Task: estimate the LDA result for Al6LaMn in P4/mmm, tetragonal.
Answer: bulk modulus 85 GPa